Simulation summary

tetragonal AgRuZrMg [P4mm, #99] by TM -> calculated bandgap energy 0.00 eV
Ir2AuZn4 [Cmmm] by GGA-PBEsol -> calculated bandgap energy 0.00 eV